HSE06 predicts that NaAcPb2Se2S2 (No. 44) has a ΔH_mix relative to NaAcPb2S4 (I-4m2) and NaAcPb2Se4 (I-4m2) of 6.985 meV atom⁻¹.